{"compound": "β-phase Si₃N₄(0001) with 6.0 NH₂ and 6.0 NH per square nanometre and H₂Se adsorbed on it", "system": "coverage 0.67 per nm², reacted: split into SeH (unbound) and H (on N), 1 Se-H bond opened", "method": "ωB97M-V//r²SCAN+rVV10", "remark": "not checked against measurements; other products may be lower", "reactive adsorption energy from the gas (negative if exothermic) [eV]": -0.24}
{"compound": "alpha-GeSe", "system": "lanthanum at the germanium position (La_Ge)", "method": "r²SCAN+rVV10", "Bader charge of the La atom (defect charge +1) [e]": 1.78}
{"compound": "a-TiO₂ (4.1 OH/nm²)", "system": "tetrakis(dimethylamido)hafnium adsorbed on a full inhibitor layer of aniline (bound by aniline + OH* → C6H6N* + H2O; 2.7 per nm²), 1.46 nm² surface unit cell", "method": "r²SCAN+rVV10", "remark": "not checked against measurements; one patch of a glass that a learned potential made", "molecular adsorption energy (negative if bound) [eV]": -2.31}
{"compound": "HF adsorbed on a free monolayer of MoS2, with one top S in 16 missing", "system": "coverage 0.72 per nm², intact", "method": "rev-vdW-DF2//r²SCAN+rVV10", "remark": "not checked against measurements", "adsorption energy (negative if bound) [eV]": -0.19}
{"compound": "aqueous conversion of [Ba(OH)2(H2O)5] (capped trigonal prismatic, singlet) to [Ba(OH)2(H2O)6] (dodecahedral, singlet)", "system": "reaction balanced with liquid water", "method": "ωB97M-V/SMD//B3LYP-D4 with 12 explicit outer waters and a learned potential's vibrations", "remark": "not checked against measurements; unsure by about 10 kJ/mol", "standard Gibbs energy change at 25 °C [kJ/mol]": 27.0}
{"compound": "amorphous In-Ga-Zn oxide (In:Ga:Zn = 1:2:1)", "system": "metal with a share of the trapped electrons at interstitial H (charge -1; with two electrons trapped on metals)", "method": "r²SCAN ΔSCF", "remark": "not checked against measurements; a learned potential made the glass; some sites may ionize in a larger cell; most sites include a lasting rearrangement of the glass; most sites are probably less stable than at charge +1", "scatter (1σ) of the core-level Ga 2p binding-energy shift (over 8 sites where that is Ga) [eV]": 0.34, "scatter (1σ) of the core-level In 3d binding-energy shift (over 14 sites where that is In) [eV]": 0.30}
{"compound": "Si(001)-(2×1):Br surface, apart from the reacting sites", "system": "reaction SiH4(g) → SiH3* + H* (dissociative adsorption) at the two atoms of one dimer (bare Si and bare Si), surface cell area 2.36 nm²", "method": "r²SCAN+rVV10", "remark": "this method missed its lab check on barriers", "activation barrier (from the adsorbed state) [eV]": 0.21, "transition-state energy (relative to the separated reactants) [eV]": -0.34, "reverse barrier [eV]": 2.05, "overall barrier (largest rise from any state to a later one) [eV]": 0.21}
{"compound": "POF₃ on Mo(110)", "method": "r²SCAN+rVV10//rev-vdW-DF2", "remark": "the same calculation in rev-vdW-DF2 missed its lab check", "adsorption energy (negative if bound) [eV]": -1.90, "formation energy (against H2O(g), PH3(g), HF(g) and H2(g)) [eV]": -3.94}